Simulation summary

La<sub>2</sub>AsS (space group P4/mmm, No. 123) was studied in HSE06, where its elastic modulus C<sub>13</sub> equals 24.66 GPa, its elastic modulus C<sub>33</sub> equals 187.5 GPa, its elastic modulus C<sub>44</sub> equals 32.10 GPa, its ν<sub>H</sub> equals 0.251, its longitudinal sound velocity v<sub>l</sub> (polycrystalline) equals 4.895 km s⁻¹ and its isotropic aggregate V<sub>S</sub> equals 2.823 km s⁻¹.
BaSrS<sub>2</sub>O<sub>8</sub> (space group R-3, No. 148) was studied in PBEsol, where its elastic modulus C<sub>13</sub> equals 36.10 GPa, its elastic modulus C<sub>33</sub> equals 56.33 GPa, its elastic modulus C<sub>44</sub> equals 34.03 GPa, its ν<sub>H</sub> equals 0.301, its longitudinal sound velocity v<sub>l</sub> (polycrystalline) equals 4.399 km s⁻¹ and its isotropic aggregate V<sub>S</sub> equals 2.349 km s⁻¹.
In<sub>3</sub>Al<sub>5</sub>P<sub>6</sub>As<sub>2</sub> (space group R3m, No. 160) was studied in PBEsol, where its elastic modulus C<sub>13</sub> equals 41.53 GPa, its elastic modulus C<sub>33</sub> equals 144.8 GPa, its elastic modulus C<sub>44</sub> equals 33.01 GPa, its ν<sub>H</sub> equals 0.283, its Vickers hardness (empirical model) equals 5.729 GPa and its longitudinal sound velocity v<sub>l</sub> (polycrystalline) equals 5.816 km s⁻¹.
KBe<sub>4</sub>As<sub>3</sub> (space group P4/mmm, No. 123) was studied in PBEsol, where its elastic modulus C<sub>13</sub> equals 20.23 GPa, its elastic modulus C<sub>33</sub> equals 72.01 GPa, its elastic modulus C<sub>44</sub> equals 22.80 GPa, its ν<sub>H</sub> equals 0.235, its longitudinal sound velocity v<sub>l</sub> (polycrystalline) equals 4.955 km s⁻¹ and its isotropic aggregate V<sub>S</sub> equals 2.917 km s⁻¹.
Within PBEsol, TaIr2Cu (space group I4/mmm) is found to have an elastic modulus C<sub>13</sub> of 259.8 GPa, an elastic modulus C<sub>33</sub> of 388.6 GPa, an elastic modulus C<sub>44</sub> of 156.2 GPa, an orientationally averaged unscreened plasma frequency of 5.732 eV, a basal-plane Drude plasma energy ħω_p of 4.859 eV and an unscreened plasma frequency along c of 7.165 eV.
Within PBEsol, RbSrH2F (space group P4/mmm) is found to have an elastic modulus C<sub>13</sub> of 11.07 GPa, an elastic modulus C<sub>33</sub> of 102.8 GPa, an elastic modulus C<sub>44</sub> of 12.36 GPa, a ν<sub>H</sub> of 0.242, a longitudinal sound velocity v<sub>l</sub> (polycrystalline) of 4.005 km s⁻¹ and an isotropic aggregate V<sub>S</sub> of 2.337 km s⁻¹.
Ba<sub>2</sub>Ag<sub>2</sub>AsSb (space group P-6m2, No. 187) was studied in HSE06, where its elastic modulus C<sub>13</sub> equals 21.60 GPa, its elastic modulus C<sub>33</sub> equals 59.52 GPa, its elastic modulus C<sub>44</sub> equals 25.76 GPa, its ν<sub>H</sub> equals 0.228, its longitudinal sound velocity v<sub>l</sub> (polycrystalline) equals 3.626 km s⁻¹ and its isotropic aggregate V<sub>S</sub> equals 2.152 km s⁻¹.
Mg<sub>2</sub>PtPd (space group P4/mmm, No. 123) was studied in HSE06, where its elastic modulus C<sub>13</sub> equals 93.47 GPa, its elastic modulus C<sub>33</sub> equals 147.6 GPa, its elastic modulus C<sub>44</sub> equals 73.14 GPa, its ν<sub>H</sub> equals 0.287, its longitudinal sound velocity v<sub>l</sub> (polycrystalline) equals 4.539 km s⁻¹ and its isotropic aggregate V<sub>S</sub> equals 2.480 km s⁻¹.
LuAlWO6 (space group P312) was studied in PBEsol, where its elastic modulus C<sub>13</sub> equals 110.6 GPa, its elastic modulus C<sub>33</sub> equals 214.2 GPa, its elastic modulus C<sub>44</sub> equals 89.05 GPa, its ν<sub>H</sub> equals 0.289, its longitudinal sound velocity v<sub>l</sub> (polycrystalline) equals 6.044 km s⁻¹ and its isotropic aggregate V<sub>S</sub> equals 3.294 km s⁻¹.
Within HSE06, TaMoGa (space group I4mm, No. 107) is found to have an elastic modulus C<sub>13</sub> of 134.4 GPa, an elastic modulus C<sub>33</sub> of 377.5 GPa, an elastic modulus C<sub>44</sub> of 106.8 GPa, a ν<sub>H</sub> of 0.274, a longitudinal sound velocity v<sub>l</sub> (polycrystalline) of 5.463 km s⁻¹ and an isotropic aggregate V<sub>S</sub> of 3.048 km s⁻¹.
Within PBEsol, AcAgOSe (space group P4/nmm, No. 129) is found to have an elastic modulus C<sub>13</sub> of 53.31 GPa, an elastic modulus C<sub>33</sub> of 80.84 GPa, an elastic modulus C<sub>44</sub> of 36.09 GPa, a ν<sub>H</sub> of 0.288, a longitudinal sound velocity v<sub>l</sub> (polycrystalline) of 3.724 km s⁻¹ and an isotropic aggregate V<sub>S</sub> of 2.032 km s⁻¹.
Within r2SCAN, KLaSrF<sub>6</sub> (space group P3, No. 143) (remark: doubtful) is found to have an elastic modulus C<sub>13</sub> of 44.46 GPa, an elastic modulus C<sub>33</sub> of 132.2 GPa, an elastic modulus C<sub>44</sub> of 31.23 GPa, a ν<sub>H</sub> of 0.303, a longitudinal sound velocity v<sub>l</sub> (polycrystalline) of 4.946 km s⁻¹ and an isotropic aggregate V<sub>S</sub> of 2.630 km s⁻¹.
CsLaTe2 (space group P63/mmc) was studied in PBEsol, where its elastic modulus C<sub>13</sub> equals 18.42 GPa, its elastic modulus C<sub>33</sub> equals 45.28 GPa, its elastic modulus C<sub>44</sub> equals 17.31 GPa, its ν<sub>H</sub> equals 0.275, its longitudinal sound velocity v<sub>l</sub> (polycrystalline) equals 2.937 km s⁻¹ and its isotropic aggregate V<sub>S</sub> equals 1.635 km s⁻¹.
InGaAlBSb4 (space group I-4) was studied in PBEsol, where its elastic modulus C<sub>13</sub> equals 43.06 GPa, its elastic modulus C<sub>33</sub> equals 87.35 GPa, its elastic modulus C<sub>44</sub> equals 41.39 GPa, its ν<sub>H</sub> equals 0.263, its Vickers hardness (empirical model) equals 4.996 GPa and its longitudinal sound velocity v<sub>l</sub> (polycrystalline) equals 4.334 km s⁻¹.
Within PBEsol, Zr2InZn (space group P4/mmm) is found to have an elastic modulus C<sub>13</sub> of 88.02 GPa, an elastic modulus C<sub>33</sub> of 148.9 GPa, an elastic modulus C<sub>44</sub> of 77.14 GPa, an orientationally averaged unscreened plasma frequency of 3.933 eV, a basal-plane Drude plasma energy ħω_p of 4.434 eV and an unscreened plasma frequency along c of 2.662 eV.
Within LDA, Li<sub>2</sub>ZnSnS<sub>4</sub> (space group I-42m, No. 121) is found to have an elastic modulus C<sub>13</sub> of 37.60 GPa, an elastic modulus C<sub>33</sub> of 62.12 GPa, an elastic modulus C<sub>44</sub> of 22.13 GPa, a ν<sub>H</sub> of 0.327, a longitudinal sound velocity v<sub>l</sub> (polycrystalline) of 4.745 km s⁻¹ and an isotropic aggregate V<sub>S</sub> of 2.407 km s⁻¹.
ZrNiCu (space group I4mm, No. 107) was studied in PBEsol, where its elastic modulus C<sub>13</sub> equals 115.6 GPa, its elastic modulus C<sub>33</sub> equals 271.9 GPa, its elastic modulus C<sub>44</sub> equals 50.93 GPa, its ν<sub>H</sub> equals 0.344, its longitudinal sound velocity v<sub>l</sub> (polycrystalline) equals 5.271 km s⁻¹ and its isotropic aggregate V<sub>S</sub> equals 2.573 km s⁻¹.
TaPt (space group P4/mmm, No. 123) was studied in PBEsol, where its elastic modulus C<sub>13</sub> equals 191.6 GPa, its elastic modulus C<sub>33</sub> equals 465.0 GPa, its elastic modulus C<sub>44</sub> equals 169.9 GPa, its orientationally averaged unscreened plasma frequency equals 6.575 eV, its basal-plane Drude plasma energy ħω_p equals 6.733 eV and its unscreened plasma frequency along c equals 6.247 eV.
Within r2SCAN, RuPt (space group P4/nmm, No. 129) is found to have an elastic modulus C<sub>13</sub> of 204.9 GPa, an elastic modulus C<sub>33</sub> of 451.0 GPa, an elastic modulus C<sub>44</sub> of 126.8 GPa, a ν<sub>H</sub> of 0.293, a longitudinal sound velocity v<sub>l</sub> (polycrystalline) of 5.356 km s⁻¹ and an isotropic aggregate V<sub>S</sub> of 2.899 km s⁻¹.
Within PBEsol, NbIrCo2 (space group P4/mmm) is found to have an elastic modulus C<sub>13</sub> of 196.5 GPa, an elastic modulus C<sub>33</sub> of 434.8 GPa, an elastic modulus C<sub>44</sub> of 202.6 GPa, an orientationally averaged unscreened plasma frequency of 4.697 eV, a basal-plane Drude plasma energy ħω_p of 4.482 eV and an unscreened plasma frequency along c of 5.099 eV.
Within PBEsol, SrCu<sub>2</sub>Zn (space group R-3m, No. 166) is found to have an elastic modulus C<sub>13</sub> of 20.00 GPa, an elastic modulus C<sub>33</sub> of 82.59 GPa, an elastic modulus C<sub>44</sub> of 13.23 GPa, an orientationally averaged unscreened plasma frequency of 6.113 eV, a basal-plane Drude plasma energy ħω_p of 6.950 eV and an unscreened plasma frequency along c of 3.938 eV.
Within rev-vdW-DF2, scandium(III) selenide (Sc<sub>2</sub>Se<sub>3</sub>) (space group P-3m1, No. 164) is found to have an elastic modulus C<sub>13</sub> of 13.27 GPa, an elastic modulus C<sub>33</sub> of 39.48 GPa, an elastic modulus C<sub>44</sub> of 3.95 GPa and a ν<sub>H</sub> of 0.311.
HfIn<sub>2</sub>Zn (space group I-4m2, No. 119) was studied in PBEsol, where its elastic modulus C<sub>13</sub> equals 56.66 GPa, its elastic modulus C<sub>33</sub> equals 142.4 GPa, its elastic modulus C<sub>44</sub> equals 45.48 GPa, its ν<sub>H</sub> equals 0.291, its longitudinal sound velocity v<sub>l</sub> (polycrystalline) equals 3.924 km s⁻¹ and its isotropic aggregate V<sub>S</sub> equals 2.130 km s⁻¹.
Sr2H3Br (space group P-3m1) was studied in HSE06, where its elastic modulus C<sub>13</sub> equals 15.16 GPa, its elastic modulus C<sub>33</sub> equals 65.38 GPa, its elastic modulus C<sub>44</sub> equals 22.69 GPa, its ν<sub>H</sub> equals 0.241, its longitudinal sound velocity v<sub>l</sub> (polycrystalline) equals 4.100 km s⁻¹ and its isotropic aggregate V<sub>S</sub> equals 2.395 km s⁻¹.
SrCu2Al (space group R-3m) was studied in HSE06, where its elastic modulus C<sub>13</sub> equals 14.79 GPa, its elastic modulus C<sub>33</sub> equals 83.75 GPa, its elastic modulus C<sub>44</sub> equals 13.06 GPa, its ν<sub>H</sub> equals 0.276, its longitudinal sound velocity v<sub>l</sub> (polycrystalline) equals 4.374 km s⁻¹ and its isotropic aggregate V<sub>S</sub> equals 2.433 km s⁻¹.
Sr<sub>2</sub>SI<sub>2</sub> (space group P-3m1, No. 164) was studied in vdW-DF2, where its elastic modulus C<sub>13</sub> equals 9.42 GPa, its elastic modulus C<sub>33</sub> equals 24.45 GPa, its elastic modulus C<sub>44</sub> equals 5.55 GPa and its ν<sub>H</sub> equals 0.283.
Within PBEsol, SrInSnH (space group P3m1, No. 156) is found to have an elastic modulus C<sub>13</sub> of 20.10 GPa, an elastic modulus C<sub>33</sub> of 46.01 GPa, an elastic modulus C<sub>44</sub> of 28.58 GPa, a ν<sub>H</sub> of 0.220, a longitudinal sound velocity v<sub>l</sub> (polycrystalline) of 3.683 km s⁻¹ and an isotropic aggregate V<sub>S</sub> of 2.206 km s⁻¹.
CsYO<sub>2</sub> (space group R-3m, No. 166) was studied in PBEsol, where its elastic modulus C<sub>13</sub> equals 34.31 GPa, its elastic modulus C<sub>33</sub> equals 159.6 GPa, its elastic modulus C<sub>44</sub> equals 28.04 GPa, its ν<sub>H</sub> equals 0.267, its longitudinal sound velocity v<sub>l</sub> (polycrystalline) equals 5.072 km s⁻¹ and its isotropic aggregate V<sub>S</sub> equals 2.858 km s⁻¹.
MgPbS<sub>2</sub> (space group P6<sub>3</sub>mc, No. 186) was studied in rVV10, where its elastic modulus C<sub>13</sub> equals 24.26 GPa, its elastic modulus C<sub>33</sub> equals 86.00 GPa, its elastic modulus C<sub>44</sub> equals 7.81 GPa, its ν<sub>H</sub> equals 0.362, its longitudinal sound velocity v<sub>l</sub> (polycrystalline) equals 3.572 km s⁻¹ and its isotropic aggregate V<sub>S</sub> equals 1.661 km s⁻¹.
SrPdSb (space group P-6m2, No. 187) was studied in LDA, where its elastic modulus C<sub>13</sub> equals 45.21 GPa, its elastic modulus C<sub>33</sub> equals 49.81 GPa, its elastic modulus C<sub>44</sub> equals 28.87 GPa, its ν<sub>H</sub> equals 0.324, its longitudinal sound velocity v<sub>l</sub> (polycrystalline) equals 3.720 km s⁻¹ and its isotropic aggregate V<sub>S</sub> equals 1.899 km s⁻¹.
Ti2NbIn (space group P4/mmm) was studied in PBEsol, where its elastic modulus C<sub>13</sub> equals 88.41 GPa, its elastic modulus C<sub>33</sub> equals 167.5 GPa, its elastic modulus C<sub>44</sub> equals 69.77 GPa, its orientationally averaged unscreened plasma frequency equals 4.457 eV, its basal-plane Drude plasma energy ħω_p equals 4.976 eV and its unscreened plasma frequency along c equals 3.173 eV.
Al2S2Te (space group I41md) was studied in PBEsol, where its elastic modulus C<sub>13</sub> equals 15.04 GPa, its elastic modulus C<sub>33</sub> equals 52.12 GPa, its elastic modulus C<sub>44</sub> equals 21.84 GPa, its ν<sub>H</sub> equals 0.210, its longitudinal sound velocity v<sub>l</sub> (polycrystalline) equals 4.085 km s⁻¹ and its isotropic aggregate V<sub>S</sub> equals 2.474 km s⁻¹.